Within DFT (r2SCAN), Nb16CuGe4C8Se8 in #160 is found to have a net magnetic moment μ of 0.00 μB/atom.
Y3AlO6 in #36 was studied in hybrid DFT (HSE06), where its net magnetic moment μ equals 0.00 μB/atom.
Rh4Pd2Be5 in #65 was studied in DFT (r2SCAN), where its net magnetic moment μ equals 0.00 μB/atom.
Within DFT (r2SCAN), Sc2Zr7N10 in #12 is found to have a net magnetic moment μ of 0.00 μB/atom.
Within DFT (r2SCAN), MnCo4Al5 in #123 is found to have a net magnetic moment μ of 0.00 μB/atom.
CuGeSi3As3 in #31 was studied in DFT (r2SCAN), where its net magnetic moment μ equals 0.00 μB/atom.
Bi5GaGeSi5O21 in #1 was studied in B3LYP, where its net magnetic moment μ equals 0.00 μB/atom.
Within DFT (r2SCAN), Al3F11 in #14 is found to have a net magnetic moment μ of 0.00 μB/atom.
Within DFT (r2SCAN), MnIn2 in #123 is found to have a net magnetic moment μ of 0.00 μB/atom.
Within r2SCAN+rVV10, Ag2CdSiSe3S in Cm is found to have a net magnetic moment μ of 0.00 μB/atom.
AcAl2N3 in #36 was studied in DFT (r2SCAN), where its net magnetic moment μ equals 0.00 μB/atom.
Ca2Y2Te5 in #164 was studied in r2SCAN+rVV10, where its net magnetic moment μ equals 0.00 μB/atom.
AgCuBeSiTe4 in #82 was studied in r2SCAN+rVV10, where its net magnetic moment μ equals 0.00 μB/atom.
Within DFT (r2SCAN), Pr8CoV3O16(AsO4)4 in I-42m (remark: 4f moments left out) is found to have a net magnetic moment μ of 0.00 μB/atom.
InIrO4 in P21/c was studied in DFT (r2SCAN), where its net magnetic moment μ equals 0.00 μB/atom.
Tl6W2TeO18 in P21 was studied in r2SCAN+rVV10, where its net magnetic moment μ equals 0.00 μB/atom.